Formula  Theory  Remark  Result
rhombohedral CuAlO$_2$ (01$\bar{1}$2) covered by orthorhombic Sr$_2$Ta$_2$O$_7$ (010)  r²SCAN+rVV10  -  work of separation 0.76 J/m²; shortest distance across 2.04 Å; interface dipole -1.55 eV
trigonal Ta$_2$C (0001) covered by trigonal Sb$_2$Te (0001)  r²SCAN+rVV10  -  work of separation 2.00 J/m²; shortest distance across 2.72 Å; contact potential -0.94 eV
rhombohedral NaErS$_2$ (0001) covered by trigonal Ac$_2$O$_3$ (0001)  r²SCAN+rVV10  -  work of separation 0.53 J/m²; shortest distance across 2.17 Å; interface dipole 1.13 eV
cubic CdTe (110) covered by tetragonal Nb$_4$O$_5$ (100)  r²SCAN+rVV10  this method failed a lab check: work of separation  work of separation 1.26 J/m²
orthorhombic SrSnO$_3$ (001) covered by cubic Rb$_2$Te (110)  r²SCAN+rVV10  -  work of separation 0.86 J/m²; shortest distance across 2.76 Å; interface dipole -1.32 eV
orthorhombic PdS$_2$ (001) covered by hexagonal Hf$_5$Si$_3$ (10$\bar{1}$0)  r²SCAN+rVV10  this method failed a lab check: work of separation  work of separation 3.01 J/m²
tetragonal InGaP$_2$ (112) [zincblende (110)] covered by cubic NbC (100)  r²SCAN+rVV10  this method failed a lab check: work of separation  work of separation 0.87 J/m²
GaSe (0001) (P6$_3$/mmc) covered by cubic BP (111)B  r²SCAN+rVV10  -  work of separation 0.39 J/m²; shortest distance across 3.47 Å; interface dipole 0.71 eV
monoclinic SrGeO$_3$ (10$\bar{1}$) covered by monoclinic YNbO$_4$ (22$\bar{1}$)  r²SCAN+rVV10  -  work of separation 1.12 J/m²; shortest distance across 2.00 Å; interface dipole 0.53 eV
Fdd2 Ag2O3(010) on R-3m NiBr2(0001)  r²SCAN+rVV10  -  work of separation 0.16 J/m²; shortest distance across 2.93 Å; interface dipole 0.73 eV
Fd-3m YRh2(100) on P42/nmc ZrO2(001)  r²SCAN+rVV10  this method failed a lab check: work of separation  work of separation 2.13 J/m²
Ia-3 In2O3(110) on F-43m SiC(110)  r²SCAN+rVV10  -  work of separation 3.07 J/m²; shortest distance across 1.48 Å; interface dipole -1.37 eV